Simulation summary

formula & symmetry & case & method & remark & result \\
\hline
β-Si3N4(0001) with 6.0 NH2 and 6.0 NH per nm² & - & etch step (*N)2SiF2 + H2S(g) → (*N)SiF2(SH) + *NH (H2S breaking the Si-N back bond; once the site has reacted with 1 HF; the site also has a dative bond to *NH2), 1.50 nm² cell & r²SCAN+rVV10 & charges from the smooth valence density & atoms-in-molecules charge on the reacting nitrogen atom in the transition structure -2.09 e; atoms-in-molecules charge on the reacting silicon atom in the transition structure 3.10 e; atoms-in-molecules charge on the reacting sulfur atom in the transition structure -0.39 e; atoms-in-molecules charge on the reacting hydrogen atom in the transition structure 0.27 e \\
isolated Sb atom on substrate-free 1H-NbS$_{2}$ single layer with a through-thickness S divacancy, one S atom missing from each face at the same lateral site & - & - & rev-vdW-DF2 & the same calculation in r2SCAN+rVV10 missed its lab check & adsorption energy at the most stable site, relative to the isolated atom (positive = bound) 3.35 eV; transition-state energy for penetration relative to the free atom -2.10 eV; adsorption energy at the most stable site relative to bulk Sb, negative if more stable than the bulk -0.42 eV; saddle-point energy for Sb permeation through the sheet, relative to bulk Sb 0.83 eV; relative energy of the deepest site (zero: adatom on pristine sheet) -0.40 eV; transition-state energy of through-layer migration, adatom on the pristine layer as reference 0.85 eV \\
amorphous InGaZnO$_{4}$ with a low mass density of 5.24 g cm⁻³ & - & Ga atom (bonded to 4 O; 2.06 Å from the defect) at an O vacancy (charge +2; the missing O was bonded to 1 In, 1 Ga and 1 Zn; nearest metals Ga at 2.1 Å, In at 2.4 Å, Zn at 2.4 Å, Zn at 2.8 Å and In at 3.2 Å) & r2SCAN & such values missed their lab check; a learned potential made the glass & ⁷¹Ga quadrupole coupling constant (C_Q) -18.4 MHz; quadrupolar asymmetry 0.69 \\
CH$_{2}$NC(CH$_{3}$)NC on Co(0001) & - & - & optB88-vdW//rev-vdW-DF2 & the same calculation in rev-vdW-DF2 missed its lab check & ΔE$_{f}$ (vs. CH$_{4}$(g), NH$_{3}$(g), H$_{2}$(g)) 4.86 eV \\
gas-phase reaction RuHI2 → RuI + HI & - & - & transition-state theory on r²SCAN-D4//PBE0-D3(BJ) & not checked against measurements; the saddle lies below the separated products; spin-orbit coupling is treated only roughly & log10 of the high-pressure-limit unimolecular rate constant k∞ in s⁻¹ at 200 °C -11.2; log10 of the high-pressure-limit unimolecular rate constant k∞ in s⁻¹ at 300 °C -6.4; log10 of the high-pressure-limit unimolecular rate constant k∞ in s⁻¹ at 400 °C -3.0 \\
2×1-reconstructed Si(001), otherwise H-terminated & - & reaction Si2H5* + H* → SiH2* + SiH4(g) (elimination from an adsorbed fragment; the group's SiH3 leaves with the other site's H, and its Si atom bonds to that site) at the two atoms of one dimer (Ge-Si2H5 and Ge-H), A = 2.36 nm² per surface cell & RPBE//r²SCAN+rVV10 & not checked against measurements & overall reaction energy, products separated 0.89 eV; ΔE$_{r}$ to the adsorbed product state, prior to desorption 1.09 eV; desorption energy of the volatile product -0.20 eV \\
dissociation of adsorbed SiFN(CH$_{3}$)$_{2}$ into adsorbed SiN(CH$_{3}$)$_{2}$ and F on the Ni/Si-terminated NiSi(111) surface & - & - & r²SCAN+rVV10//rev-vdW-DF2 & the same calculation in rev-vdW-DF2 missed its lab check; the surface itself rearranges & E$_{TS}$ − E$_{IS}$, with the adsorbed reactant as initial state 1.06 eV \\
Ir(111) surface with a 1/4 ML (2×2) oxygen overlayer in fcc hollow sites & - & Cl atom (bonded to Zr, and to Ir of the surface; one of 2 alike) of intact adsorbed ZrCl4, surface coverage 0.98 nm⁻² & PBEsol ΔSCF on r²SCAN+rVV10 geometries & its lab check passed, but had no case like this & chlorine 2p3/2 electron binding energy below the Fermi level after calibration against a single experimental peak 198.33 eV \\
bare TiN(100) slab & - & reaction Ru(EtCp)(dmpd) → Ru(EtCp)* + dmpd* (Ru(EtCp)(dmpd) = (2,4-dimethylpentadienyl)(ethylcyclopentadienyl)ruthenium) at a full inhibitor layer of butanethiol (bound by BuSH → C4H9S* + ½ H2; 5.6 per nm²), at a gas pressure of 10 Pa, in a 1.78 nm² simulation cell & transition-state theory on rev-vdW-DF2//r²SCAN+rVV10 & not checked against measurements; a surface atom is drawn up, over an unknown barrier; from a constrained structure, not a true saddle; its electronic state is in doubt; the inhibitors move aside, over an unknown barrier; the reference layer relaxed to a lower form; the top may be a constrained point on the way into the layer; with estimated vibrations & log10 k$_{fwd}$ (k$_{fwd}$ in s⁻¹, adsorbed reactant) at 250 °C -67.5 \\
α-germanium telluride & R3m, #160 & substitutional Si impurity at the Te site, chemical potentials referenced to the elemental phases & HSE06 & not checked against measurements & formation energy for E$_{F}$ in the middle of the band gap 1.09 eV; thermodynamically stable charge state at E$_{F}$ = E$_{VBM}$ + E$_{g}$/2 -2 e; formation energy E$_{f}$ of the defect with charge -2 for a Fermi level at the top of the valence band 1.82 eV \\
gas-phase reaction HfCpCl3 + Si(OH)3(Si(OH)3) → Hf(Si(OH)3)CpCl2 + SiCl(OH)3 & - & second reactant: a molecular model of an oxygen vacancy, which is an Si-Si bond; surface modeled: silica & ωB97X-D3(BJ) & another of the model's groups binds in the highest saddle, which may lie too low & entropy of activation at 298 K and 1 bar (singlet pathway, from separated reactants) -251.1 J/(mol K); zero-point energy of the singlet transition state relative to the separated reactants 12.6 kJ mol⁻¹ \\
Si-H cleavage reaction between F⁻(aq) and the SiH(GeH$_{3}$)F-H cluster model of SiGe & - & extra explicit waters: 3, etchant: 1 M, mechanism: associative & r²SCAN-D4/SMD//B3LYP-D4 & this method missed its lab check & largest free energy barrier at 25 °C measured from the reactants or any preceding minimum 76.0 kJ mol⁻¹; per-bond log10 TST rate (rate in s⁻¹) for 1 M etchant at T = 25 °C -0.5 \\